a-InGaZnO4 (low density, 5.24 g/cc), O atom (bonded to 1 In and 2 Ga; 3.78 Å from the defect) at interstitial H (charge +1; as a hydroxyl; nearest metals Ga at 2.3 Å, Zn at 2.6 Å, Zn at 2.8 Å, Ga at 3.3 Å and In at 3.5 Å) / HSE06 on r²SCAN geometries (remark: such values missed their lab check; a learned potential made the glass) / ¹⁷O quadrupole coupling constant (C_Q): 5.45 MHz